[rev-vdW-DF2//r2SCAN+rVV10] hydroxylated α-cristobalite SiO2(101) with 4.9 single silanols per nm², reaction O-MoCl3(OH)* + H2O → O-MoCl2(OH)2* + HCl (co-reactant's ligand exchange; following O-H* + MoCl5 → O-MoCl4* + HCl and then O-MoCl4* + H2O → O-MoCl3(OH)* + HCl; the grafted Mo is bonded to one O of the surface), 1.63 nm² cell (remark: not checked against measurements): reactant adsorption energy (negative if bound) = -0.98 eV, reaction energy ΔE, separated reactants → separated products = 0.19 eV, energy of reaction from isolated reactants to isolated products, at the best site identified = 0.14 eV, reaction energy excluding product desorption (separated reactants to adsorbed products) = -0.33 eV, ΔE_des of the gaseous product = 0.52 eV
[r2SCAN+rVV10] Si(001)-(2×1):H surface, apart from the reacting sites, reaction H2O(g) → OH* + H* (dissociative adsorption) at neighbouring atoms of two dimers in one row (bare Si and bare Si), 2.36 nm² cell (remark: not checked against measurements): reactant adsorption energy (negative if bound) = -0.70 eV, ΔE_rxn from the separated reactants to the product = -2.90 eV